Ag₂InY₅ (space group I4/mcm, tetragonal) by SOGGA => density of states N(E) averaged over approximately EF ± 0.4 eV 1.266 states/eV per atom
wurtzite-stannite Cu₂GeS₄Zn, Fe replacing Cu, 1 in every 8 substituted by r2SCAN+rVV10 => net magnetic moment of the simulation cell (spin only) 3 Bohr magnetons, max. atomic spin moment ms 2.776 Bohr magnetons
Mo₃S₄Se₂TaTe₂ (space group Cm, monoclinic) by rev-vdW-DF2 (remark: doubtful: it includes the strain energy of another functional's geometry) => enthalpy of mixing ΔH_mix from the Cm end members TaMo₃Se₆Te₂ and TaMo₃S₆Te₂ -9.763 meV atom⁻¹
AuSc₄Se₃ (space group P2/c, monoclinic), (110) surface plane, 9.8 Å thick film by HISS (remark: doubtful: it includes the strain energy of another functional's geometry) => surface energy per unit area 1.10 J m-2
AlNiRu₂Ti₂ (space group P3m1, trigonal) by DFT-r2SCAN => density of states N(E) averaged over approximately EF ± 0.4 eV 0.724 states/eV per atom
Mo₂Si₈VW (space group Cmm2, orthorhombic), (010) surface plane, 7.8 Å thick film by DFT-r2SCAN => surface energy per unit area 2.41 J m-2
O₄SnSr₂ (space group P4₂/ncm, tetragonal), Ir replacing Sn, 1 in every 4 substituted by DFT (LDA) => net magnetic moment of the simulation cell (spin only) 0.999 Bohr magnetons, max. atomic spin moment ms 0.558 Bohr magnetons
HNa₃Te (space group Pm3̄m, cubic), neutral Te vacancy defect, vs. pure elements, 40 atoms/cell by DFT (LDA) => formation enthalpy 3.99 eV
Sc3RuCoAlGa3 (space group P-6) by MACE-MPA-0 (machine-learned potential) => K0 106 GPa
ordered Mg₀.₅Cd₀.₅S (space group Pmc2₁, orthorhombic), (110) surface plane, 14.1 Å thick film by DFT-PBEsol => conduction band minimum below the vacuum level 4.07 eV
LaPt6Ga4 (space group P-6m2) by DFT-HSE06 => density of states N(E) averaged over approximately EF ± 0.4 eV 0.341 states/eV per atom
Zr3TiO8 (space group Cm) by DFT-HSE06 => enthalpy of mixing ΔH_mix from the C2/m end members TiO₂ and ZrO₂ 9.792 meV atom⁻¹